Calculated properties

When Mg<sub>3</sub>S<sub>4</sub>Sc (Cmmm, orthorhombic) is calculated with rev-vdW-DF2, the density of states within about 0.2 eV of the Fermi level is 0.357 states/eV per atom. We ran optB86b-vdW on CrTi<sub>2</sub> (Cmcm, orthorhombic) (-1.5% biaxial strain in the (001) plane, other dimensions held) and found that its density of states within about 0.2 eV of the Fermi level is 1.338 states/eV per atom. We ran PET-OMAD-S (machine-learned potential) on ordered CdS<sub>0.2</sub>Se<sub>0.4</sub>Te<sub>0.4</sub> (R3m, rhombohedral) and found that its lowest optical phonon at the zone centre (negative if imaginary) is 36.33 cm⁻¹. We ran r2SCAN on BiF<sub>5</sub>Sn (C2/c, monoclinic) (remark: without LO-TO splitting) and found that its highest zone-center phonon frequency is 503 cm-1. When AsGa<sub>3</sub>NP (Imm2, orthorhombic) is calculated with PET-OMAD-S (machine-learned potential), the shear modulus (Hill average) is 47.92 GPa, the Young's modulus (Hill average) is 122.9 GPa, the Poisson's ratio (Hill average) is 0.283, the Vickers hardness (empirical estimate) is 7.235 GPa, the longitudinal speed of sound in a polycrystal is 5.521 km/s and the transverse speed of sound in a polycrystal is 3.039 km/s. When ordered Sc<sub>0.5</sub>In<sub>0.25</sub>Ga<sub>0.25</sub>N (P2/m, monoclinic) (+0.8% biaxial strain in the (001) plane) is calculated with HSE06, the theoretical smallest direct gap is 3.074 eV. When BNaO<sub>4</sub>V (I-4, tetragonal) is calculated with HSE06, the volume is 12 Å³/atom. When CaO<sub>16</sub>W<sub>4</sub>Zn<sub>3</sub> (P2, monoclinic) is calculated with PBEsol (remark: doubtful: two programs disagree under PBEsol), the hole mass (harmonic mean over directions) is 2.619 m_e. When Au<sub>2</sub>BaSe<sub>2</sub>SiTe<sub>2</sub> (C2, monoclinic) is calculated with LDA (remark: doubtful: it relaxed to a cell whose proportions differ from the given one's by over 8%), the hole mass (harmonic mean over directions) is 0.414 m_e. When CaCuScTe<sub>3</sub> (P2<sub>1</sub>/m, monoclinic) is calculated with r2SCAN, the mean distance from the Ca site to its 10 nearest neighbours is 3.382 Å. We ran GW (G0W0@PBEsol) on ordered Si<sub>0.5</sub>Ge<sub>0.5</sub> (P3m1, trigonal) (at 6 GPa) and found that its theoretical smallest direct gap is 1.525 eV. When In<sub>4</sub>NP<sub>2</sub>Sb (P3m1, trigonal) is calculated with PBEsol, the density of states within about 0.2 eV of the Fermi level is 0.125 states/eV per atom, the shear modulus (Hill average) is 23.46 GPa, the Young's modulus (Hill average) is 62.68 GPa, the elastic constant C11 is 90.97 GPa, the elastic constant C12 is 48.33 GPa and the elastic constant C13 is 43.70 GPa.